DFT results

| crystal | space group | theory | magnetization M [μ_B/atom] |
|---|---|---|---|
| Mn1 Rh2 Si1 | #225 | HSE | 1.26 |